When an In atom (neighbours O at 2.09, 2.11, 2.19, 2.23 and 2.36 Å; nearest metal Ga at 2.90 Å; 2.26 Å from the defect) at an O vacancy (charge +2; the missing O was bonded to 1 In, 1 Ga and 2 Zn; nearest metals In at 2.3 Å, Zn at 2.4 Å, Zn at 2.5 Å, Ga at 2.8 Å and Zn at 3.4 Å) in a-InGaZnO₄ at a low density of 5.24 g/cm³ is calculated with LAK ΔSCF on r2SCAN geometries (remark: not checked against measurements; a learned potential made the glass; without the cell's charged background, about 0.2 eV higher per unit of positive charge), the core-level In 3d binding-energy shift (relative to its element's mean in the defect-free film) is 0.86 eV.
When a Se substitutional on O (Se(O)) in cubic indium sesquioxide (charge +2, atom: In with 4 O at 2.06 to 2.14 Å and 1 Se at 2.45 Å, 2.4 Å from the defect) is calculated with HSE06 ΔSCF on r2SCAN geometries (remark: such values missed their lab check, which had only other elements), the core-level In 3d binding-energy shift (relative to the same site in the perfect crystal) is 1.05 eV and the core-level In 3d binding-energy shift (relative to the mean over In's sites in the perfect crystal) is 1.07 eV.
When an In atom (with a share of the trapped electrons; neighbours O at 2.08, 2.09 and 2.14 Å; nearest metal Zn at 2.77 Å; 1.24 Å from the defect) at an O vacancy (charge 0; the missing O was bonded to 3 In and 1 Zn; nearest metals In at 1.2 Å, Zn at 2.1 Å, In at 2.3 Å, In at 3.1 Å and In at 3.2 Å) in amorphous In-Zn oxide (In:Zn = 1:2) is calculated with LAK ΔSCF on r2SCAN geometries (remark: not checked against measurements; a learned potential made the glass; the structure isn't a minimum in HSE06), the core-level In 3d binding-energy shift (relative to its element's mean in the defect-free film) is -0.57 eV.
When an In atom (neighbours O at 2.10, 2.11, 2.13, 2.16 and 2.19 Å; nearest metal Zn at 3.06 Å; 2.42 Å from the defect) at an O vacancy (charge +2; the missing O was bonded to 3 In and 1 Zn; nearest metals In at 2.4 Å, In at 2.6 Å, Zn at 2.6 Å, In at 2.7 Å and In at 3.3 Å) in non-crystalline In–Ga–Zn oxide with [In]:[Ga]:[Zn] = 4:1:1 is calculated with HSE06 ΔSCF on r2SCAN geometries (remark: not checked against measurements; a learned potential made the glass; without the cell's charged background, about 0.2 eV higher per unit of positive charge), the core-level In 3d binding-energy shift (relative to its element's mean in the defect-free film) is 0.65 eV.
We ran HSE06 ΔSCF on r2SCAN geometries on an In atom (with a share of the trapped electrons; neighbours O at 2.12, 2.23, 2.25, 2.25 and 2.29 Å; nearest metal Zn at 3.07 Å; 2.61 Å from the defect) at interstitial H (charge -1; as a hydroxyl; nearest metals In at 2.5 Å, In at 2.6 Å, In at 2.6 Å, In at 2.7 Å and Zn at 3.4 Å) in non-crystalline In–Ga–Zn oxide with [In]:[Ga]:[Zn] = 5:1:3 (remark: not checked against measurements; a learned potential made the glass; it may ionize in a larger cell; metals trap two of the electrons, and in HSE06 such forms are almost never as stable as charge +1; includes a lasting rearrangement of the glass; without the cell's charged background, about 0.2 eV higher per unit of positive charge) and found that its core-level In 3d binding-energy shift (relative to its element's mean in the defect-free film) is -0.53 eV.
We ran r2SCAN ΔSCF on an In atom (with a share of the trapped electrons; neighbours O at 2.09, 2.19 and 2.22 Å; nearest metal Zn at 2.75 Å; 2.31 Å from the defect) at interstitial H (charge -1; as a hydroxyl; nearest metals In at 2.3 Å, Zn at 2.4 Å, Zn at 2.5 Å, Zn at 2.5 Å and Zn at 2.6 Å) in amorphous In-Zn oxide (In:Zn = 1:5) (remark: not checked against measurements; a learned potential made the glass; metals trap two of the electrons, and in HSE06 such forms are almost never as stable as charge +1; without the cell's charged background, about 0.2 eV higher per unit of positive charge) and found that its core-level In 3d binding-energy shift (relative to its element's mean in the defect-free film) is -0.24 eV.
When an In atom (neighbours O at 2.04, 2.08, 2.09, 2.21 and 2.35 Å; nearest metal In at 3.12 Å; 2.43 Å from the defect) at an O vacancy (charge +2; the missing O was bonded to 2 In and 2 Zn; nearest metals Zn at 2.4 Å, In at 2.4 Å, In at 2.4 Å, Zn at 2.9 Å and Zn at 3.4 Å) in non-crystalline In–Ga–Zn oxide with [In]:[Ga]:[Zn] = 1:1:4 is calculated with LAK ΔSCF on r2SCAN geometries (remark: not checked against measurements; a learned potential made the glass; without the cell's charged background, about 0.2 eV higher per unit of positive charge), the core-level In 3d binding-energy shift (relative to its element's mean in the defect-free film) is 0.23 eV.
When an In atom (neighbours O at 2.04, 2.11, 2.13, 2.16, 2.17 and 2.54 Å; nearest metal Zn at 3.16 Å; 3.64 Å from the defect) at an O vacancy (charge +2; the missing O was bonded to 1 In and 2 Ga; nearest metals Ga at 2.3 Å, In at 2.5 Å, Ga at 2.6 Å, In at 3.1 Å and In at 3.6 Å) in non-crystalline In–Ga–Zn oxide with [In]:[Ga]:[Zn] = 2:1:1 is calculated with LAK ΔSCF on r2SCAN geometries (remark: not checked against measurements; a learned potential made the glass; without the cell's charged background, about 0.2 eV higher per unit of positive charge), the core-level In 3d binding-energy shift (relative to its element's mean in the defect-free film) is -0.81 eV.
We ran r2SCAN ΔSCF on an In atom (with a share of the trapped electrons; neighbours O at 2.10, 2.19, 2.20 and 2.37 Å; nearest metal In at 2.96 Å; 2.75 Å from the defect) at interstitial H (charge -1; as a hydroxyl; nearest metals In at 2.7 Å, In at 2.8 Å, In at 2.8 Å, Ga at 2.9 Å and Zn at 3.3 Å) in non-crystalline In–Ga–Zn oxide with [In]:[Ga]:[Zn] = 3:1:2 (remark: not checked against measurements; a learned potential made the glass; it may ionize in a larger cell; metals trap two of the electrons, and in HSE06 such forms are almost never as stable as charge +1; without the cell's charged background, about 0.2 eV higher per unit of positive charge) and found that its core-level In 3d binding-energy shift (relative to its element's mean in the defect-free film) is -0.52 eV.
When an In atom (with a share of the trapped electrons; neighbours O at 2.10, 2.10, 2.11 and 2.11 Å; nearest metal Zn at 2.95 Å; 2.48 Å from the defect) at an O vacancy (charge 0; the missing O was bonded to 2 In and 2 Zn; nearest metals In at 1.7 Å, Zn at 2.3 Å, In at 2.5 Å, Zn at 2.6 Å and Zn at 3.1 Å) in amorphous oxide of In and Zn in the atomic ratio 1:3 is calculated with LAK ΔSCF on r2SCAN geometries (remark: not checked against measurements; a learned potential made the glass; it may ionize in a larger cell; includes a lasting rearrangement of the glass), the core-level In 3d binding-energy shift (relative to its element's mean in the defect-free film) is 0.07 eV.
When an In atom (neighbours O at 2.03, 2.11, 2.15 and 2.27 Å; H at 1.83 Å; nearest metal Ga at 3.04 Å; 1.83 Å from the defect) at interstitial H (charge -1; as H on metal; nearest metals In at 1.8 Å, In at 2.0 Å, Ga at 2.4 Å, In at 2.9 Å and In at 3.5 Å) in amorphous oxide of In and Ga in the atomic ratio 3:1 is calculated with LAK ΔSCF on r2SCAN geometries (remark: not checked against measurements; a learned potential made the glass; usually not the lowest form at this charge; includes a lasting rearrangement of the glass; without the cell's charged background, about 0.2 eV higher per unit of positive charge), the core-level In 3d binding-energy shift (relative to its element's mean in the defect-free film) is 0.10 eV.
We ran HSE06 ΔSCF on r2SCAN geometries on an In atom (with a share of the trapped electrons; neighbours O at 2.13, 2.17 and 2.25 Å; nearest metal In at 2.95 Å; 1.88 Å from the defect) at an O vacancy holding one H (charge -1; as H on metal; the missing O was bonded to 3 In and 1 Zn; nearest metals In at 1.9 Å, In at 2.2 Å, In at 2.2 Å, In at 2.4 Å and Zn at 2.9 Å) in non-crystalline In–Ga–Zn oxide with [In]:[Ga]:[Zn] = 4:2:3 (remark: not checked against measurements; a learned potential made the glass; it may ionize in a larger cell; metals trap two of the electrons, and in HSE06 such forms are almost never as stable as charge +1; without the cell's charged background, about 0.2 eV higher per unit of positive charge) and found that its core-level In 3d binding-energy shift (relative to its element's mean in the defect-free film) is -0.56 eV.
When an In atom (with a share of the trapped electrons; neighbours O at 2.10, 2.17, 2.31 and 2.37 Å; nearest metal In at 2.78 Å; 2.68 Å from the defect) at interstitial H (charge -1; as a hydroxyl; nearest metals Ga at 2.5 Å, In at 2.7 Å, Ga at 2.8 Å, In at 3.1 Å and Ga at 3.3 Å) in amorphous oxide of In and Ga in the atomic ratio 1:1 is calculated with LAK ΔSCF on r2SCAN geometries (remark: not checked against measurements; a learned potential made the glass; it may ionize in a larger cell; metals trap two of the electrons, and in HSE06 such forms are almost never as stable as charge +1; includes a lasting rearrangement of the glass; without the cell's charged background, about 0.2 eV higher per unit of positive charge), the core-level In 3d binding-energy shift (relative to its element's mean in the defect-free film) is -0.78 eV.
When a metal with a share of the trapped electrons at interstitial H (charge -1; with two electrons trapped on metals) in non-crystalline In–Ga–Zn oxide with [In]:[Ga]:[Zn] = 5:1:6 is calculated with HSE06 ΔSCF on r2SCAN geometries (remark: not checked against measurements; a learned potential made the glass; without the cell's charged background, about 0.2 eV higher per unit of positive charge; most sites may ionize in a larger cell; some sites aren't minima in HSE06; most sites include a lasting rearrangement of the glass; most sites are probably less stable than at charge +1), the core-level In 3d binding-energy shift (relative to its element's mean in the defect-free film, mean over 17 sites where that is In) is -0.42 eV, the core-level In 3d binding-energy shift (relative to its element's mean in the defect-free film, lowest of 17 sites where that is In) is -0.72 eV, the core-level In 3d binding-energy shift (relative to its element's mean in the defect-free film, highest of 17 sites where that is In) is -0.12 eV, the core-level In 3d binding-energy shift (relative to its element's mean in the defect-free film, mean over the 9 sites where it's bonded to 3 O) is -0.44 eV, the core-level In 3d binding-energy shift (relative to its element's mean in the defect-free film, mean over the 8 sites where it's bonded to 4 O) is -0.39 eV and the core-level Zn 2p binding-energy shift (relative to its element's mean in the defect-free film, mean over 7 sites where that is Zn) is -0.12 eV.
When an In atom (neighbours O at 2.11, 2.14, 2.14, 2.16 and 2.35 Å; nearest metal Ga at 2.97 Å; 2.27 Å from the defect) at an O vacancy (charge +2; the missing O was bonded to 1 In, 1 Ga and 1 Zn; nearest metals Zn at 1.7 Å, Ga at 2.0 Å, In at 2.3 Å, Ga at 2.6 Å and Ga at 2.8 Å) in non-crystalline In–Ga–Zn oxide with [In]:[Ga]:[Zn] = 1:3:2 is calculated with LAK ΔSCF on r2SCAN geometries (remark: not checked against measurements; a learned potential made the glass; without the cell's charged background, about 0.2 eV higher per unit of positive charge), the core-level In 3d binding-energy shift (relative to its element's mean in the defect-free film) is 0.86 eV.
We ran HSE06 ΔSCF on r2SCAN geometries on an In atom (with a share of the trapped electrons; neighbours O at 2.08, 2.18, 2.33 and 2.57 Å; nearest metal Zn at 2.82 Å; 3.64 Å from the defect) at interstitial H (charge -1; as a hydroxyl; nearest metals Zn at 2.4 Å, Zn at 2.4 Å, Zn at 2.5 Å, In at 2.7 Å and In at 3.0 Å) in amorphous oxide of In and Zn in the atomic ratio 1:1 (remark: not checked against measurements; a learned potential made the glass; it may ionize in a larger cell; metals trap two of the electrons, and in HSE06 such forms are almost never as stable as charge +1; without the cell's charged background, about 0.2 eV higher per unit of positive charge) and found that its core-level In 3d binding-energy shift (relative to its element's mean in the defect-free film) is -0.66 eV.
When an In atom (with a share of the trapped electrons; neighbours O at 2.11, 2.14, 2.28 and 2.57 Å; nearest metal In at 2.87 Å; 2.08 Å from the defect) at an O vacancy (charge 0; the missing O was bonded to 2 In and 2 Ga; nearest metals In at 2.1 Å, In at 2.1 Å, Ga at 2.1 Å, Ga at 2.4 Å and In at 3.5 Å) in non-crystalline In–Ga–Zn oxide with [In]:[Ga]:[Zn] = 3:2:1 is calculated with LAK ΔSCF on r2SCAN geometries (remark: not checked against measurements; a learned potential made the glass), the core-level In 3d binding-energy shift (relative to its element's mean in the defect-free film) is -0.45 eV.
We ran PBEsol ΔSCF on HSE06 geometries on an In atom (bonded to 5 O at 2.06 to 2.31 Å and 1 F at 2.27 Å; bonded to the added F; 6.6 Å into the amorphous In3GaZn2O8 from the interface) at an O vacancy with added 2 F (charge 0; 6.6 Å into the amorphous In3GaZn2O8 from the interface) in a stack of non-crystalline Al₂O₃ layer over a non-crystalline In₃GaZn₂O₈ underlayer (remark: atoms' shifts narrowly missed their lab check; one small model of the interface; includes a wider rearrangement of the stack) and found that its core-level In 3d binding-energy shift (relative to the mean line inside the amorphous In3GaZn2O8 without the defect) is 0.05 eV, its initial-state part of the In 3d shift (relative to the mean line inside the amorphous In3GaZn2O8 without the defect) is -0.01 eV and its final-state (screening) part of the In 3d shift (relative to the mean line inside the amorphous In3GaZn2O8 without the defect) is 0.06 eV.
When an In atom (neighbours O at 2.06, 2.12, 2.13, 2.17 and 2.51 Å; nearest metal In at 3.12 Å; 2.24 Å from the defect) at an O vacancy (charge +2; the missing O was bonded to 4 In; nearest metals In at 2.2 Å, In at 2.5 Å, In at 2.6 Å, In at 2.6 Å and In at 3.7 Å) in non-crystalline In–Ga–Zn oxide with [In]:[Ga]:[Zn] = 10:1:1 is calculated with HSE06 ΔSCF on r2SCAN geometries (remark: not checked against measurements; a learned potential made the glass; without the cell's charged background, about 0.2 eV higher per unit of positive charge), the core-level In 3d binding-energy shift (relative to its element's mean in the defect-free film) is 0.61 eV.
We ran HSE06 ΔSCF on r2SCAN geometries on an In atom (with a share of the trapped electrons; neighbours O at 2.14, 2.19, 2.25 and 2.64 Å; nearest metal Zn at 2.62 Å; 3.21 Å from the defect) at interstitial H (charge -1; as a hydroxyl; nearest metals In at 2.6 Å, In at 2.8 Å, In at 2.9 Å, Ga at 3.0 Å and In at 3.1 Å) in non-crystalline In–Ga–Zn oxide with [In]:[Ga]:[Zn] = 2:2:1 (remark: not checked against measurements; a learned potential made the glass; the structure isn't a minimum in HSE06; metals trap two of the electrons, and in HSE06 such forms are almost never as stable as charge +1; includes a lasting rearrangement of the glass; without the cell's charged background, about 0.2 eV higher per unit of positive charge) and found that its core-level In 3d binding-energy shift (relative to its element's mean in the defect-free film) is -0.33 eV.
When an In atom (bonded to 6 O at 2.15 to 2.49 Å; 3.1 Å from the defect's centre; 0.7 Å into the amorphous InGaZn4O7 from the interface) at an O vacancy with added 2 F (charge 0; 0.9 Å into the amorphous Al2O3 from the interface) in a stack of amorphous Al2O3 on amorphous InGaZn4O7 is calculated with PBEsol ΔSCF on HSE06 geometries (remark: atoms' shifts narrowly missed their lab check; one small model of the interface), the core-level In 3d binding-energy shift (relative to the mean line inside the amorphous InGaZn4O7 without the defect) is 0.55 eV, the initial-state part of the In 3d shift (relative to the mean line inside the amorphous InGaZn4O7 without the defect) is 0.48 eV and the final-state (screening) part of the In 3d shift (relative to the mean line inside the amorphous InGaZn4O7 without the defect) is 0.07 eV.
We ran PBEsol ΔSCF on HSE06 geometries on an In atom (bonded to 5 O at 2.06 to 2.20 Å; 2.6 Å from the defect's centre; 3.2 Å into the amorphous In3GaZn2O8 from the interface) at N on O's site with added H (charge +3; spin moment 1 μB; 1.8 Å into the amorphous In3GaZn2O8 from the interface) in a stack of non-crystalline HfO₂ layer over a non-crystalline In₃GaZn₂O₈ underlayer (remark: atoms' shifts narrowly missed their lab check; one small model of the interface; the mean of any spin-split line; includes a wider rearrangement of the stack; atoms move off their sites; a lower structure may be missing) and found that its core-level In 3d binding-energy shift (relative to the same atom without the defect) is 0.66 eV.
When an In atom (neighbours O at 2.11, 2.18, 2.18, 2.39, 2.40 and 2.44 Å; nearest metal Zn at 3.06 Å; 2.57 Å from the defect) at an O vacancy (charge +2; the missing O was bonded to 2 In, 1 Ga and 1 Zn; nearest metals Ga at 2.1 Å, Zn at 2.4 Å, In at 2.4 Å, In at 2.6 Å and Ga at 3.2 Å) in non-crystalline In–Ga–Zn oxide with [In]:[Ga]:[Zn] = 2:1:2 is calculated with HSE06 ΔSCF on r2SCAN geometries (remark: not checked against measurements; a learned potential made the glass; without the cell's charged background, about 0.2 eV higher per unit of positive charge), the core-level In 3d binding-energy shift (relative to its element's mean in the defect-free film) is 0.84 eV.
We ran PBEsol ΔSCF on r2SCAN geometries on the In-Ge pair (In(Si)–Ge(Si)) in elemental silicon-I (charge -1, atom: In with 3 Si at 2.51 Å and 1 Ge at 2.55 Å, part of the defect) (remark: such values missed their lab check, which had only other elements; one k-point can split like atoms by about 0.3 eV) and found that its core-level In 3d binding-energy shift (relative to In on Si's site at charge -1) is 0.02 eV.